DFT results

PBE0-D3(BJ) on r²SCAN+rVV10 geometries predicts that the reaction Sn-O + HF → Sn-F + H-O of one molecule with one Sn-O bond in amorphous SnO2 (at one 1.93 Å bond picked for a low transition state, with the attacked Sn bonded to 5 O, and the leaving O to 2 Sn at an angle of 141° to the bond) (remark: a learned potential made the glass) has a computed gap of the cell at Γ (before the molecule comes) of 3.08 eV. ωB97X-D3(BJ) predicts that gaseous BCl3(AsH3) (name: (arsine)trichloroboron) has a B-Cl distance (center to ligand) of 1.818 Å, a B-As distance of 2.114 Å, a As-B-Cl angle of 104 degrees and a Cl-B-Cl angle of 114 degrees. DFT (r2SCAN) predicts that an O atom (bonded to 3 In and 1 Ga; 2.68 Å from the defect) at an O vacancy holding one H (charge -1; as H on metal; the missing O was bonded to 2 In, 1 Ga and 1 Zn; nearest metals In at 1.9 Å, Ga at 1.9 Å, Zn at 2.0 Å, In at 2.7 Å and Ga at 3.6 Å) in amorphous InGaZnO₄ quenched at 270 K/ps (remark: such values missed their lab check; a learned potential made the glass; it may ionize in a larger cell; metals trap two of the electrons, and in HSE06 such forms are almost never as stable as charge +1) has a quadrupole coupling C_Q of ¹⁷O of 2.98 MHz and a field-gradient asymmetry η of 0.43. DD-r²SCAN predicts that the N vacancy paired with Mg at the Al position (V_N–Mg_Al) in wurtzite aluminium nitride (global-minimum configuration found for each charge state) (remark: not checked against measurements) has a lowest principal value of the elastic dipole (positive if it expands the crystal) (charge 0) of 2.3 eV, a middle principal value of the elastic dipole (positive if it expands the crystal) (charge 0) of 4.1 eV and a highest principal value of the elastic dipole (positive if it expands the crystal) (charge 0) of 4.9 eV.